Calculated properties

- Cmcm YSi(010) on Cmc21 Sr2Nb2O7(010): r2SCAN+rVV10 with HSE06 band edges (remark: this method failed a lab check: a barrier's change between two metals on one substrate) Ec − EF at the interface -0.132 eV, EF − Ev at the interface 4.18 eV
- P41212 MgAs4(101) on P42/mnm TiO2(100): r2SCAN+rVV10 with HSE06 band edges VBM of MgAs4 relative to TiO2 2.42 eV, CBM of MgAs4 relative to TiO2 0.443 eV
- cubic Co2FeSi(100) covered by monoclinic Ni3Sn4(001): r2SCAN+rVV10 ideal work of separation (W_sep) 4.04 J/m2, smallest cross-interface atomic separation 2.51 Å, contact potential difference V_CPD 0.177 eV
- cubic SrO(100)/monoclinic Sc2Si2O7(110) junction: r2SCAN+rVV10 with HSE06 band edges VBM of SrO relative to Sc2Si2O7 0.429 eV, CBM of SrO relative to Sc2Si2O7 -1.18 eV